formula & functional & Nb-Cl distance to the leaving ligand in the reactant [Å] & total Wiberg-Mayer bond order to the leaving ligand & relaxed force constant of the bond that breaks [N/m] & Bader charge on the leaving ligand in the reactant [e] & electronic dissociation energy to unrelaxed fragments [kJ/mol] \\
\hline
gas-phase reaction NbCl2 → NbCl + Cl & PBE0-D3(BJ) & 2.291 & 0.98 & 233 & -0.63 & 486 \\